PET-OMat-S (machine-learned potential) predicts that tetragonal Ta3Cr3N4 (space group P4mm, No. 99) has a single-crystal elastic constant C44 of 90.58 GPa, a ν (Hill average) of 0.289, a polycrystalline longitudinal sound velocity of 6.342 km s⁻¹, a polycrystalline transverse sound velocity of 3.452 km s⁻¹ and a Debye characteristic temperature from elastic data of 519.1 K.